## FePdSb4 [P21/c], (010) surface, 12.7 Å film
HSE06 results
remark: doubtful: it includes the strain energy of another functional's geometry
surface energy: 0.60 J/m2

## (001) La$_3$PSe$_2$ surface [Immm, orthorhombic], t$_{film}$ = 6.4 Å
PET-OMat-S (machine-learned potential) results
surface energy: 0.71 J/m2

## (10-11) AlMo$_2$ surface [P-3m1, trigonal], t$_{film}$ = 4.4 Å
EAM (force field) results
surface energy: 2.19 J/m2

## (100) ordered AlP$_{0.5}$As$_{0.5}$ surface [Pca2$_1$, orthorhombic], t$_{film}$ = 3.4 Å
PBEsol results
surface energy: 0.54 J/m2

## (110) Pd$_3$Ti$_4$V surface [P4/mmm, tetragonal], t$_{film}$ = 6.1 Å
PET-OMat-S (machine-learned potential) results
surface energy: 1.70 J/m2

## Ti2Ta2C3 [C2/m], (001) surface, 15.5 Å film
r²SCAN+SOC results
surface energy: 2.39 J/m2

## (11-20) CGe$_3$Si$_2$ surface [P3m1, trigonal], t$_{film}$ = 9.2 Å
r2SCAN results
surface energy: 0.58 J/m2

## (0001) Nb$_3$Se$_4$ surface [P6$_3$/m, hexagonal], t$_{film}$ = 3.4 Å
MS0 results
remark: doubtful: it includes the strain energy of another functional's geometry
surface energy: 0.57 J/m2